Calculated properties

Calculations on Nb2Se (P4/nmm) with r²SCAN+rVV10 yield a magnetization M of 0.00 μB per atom.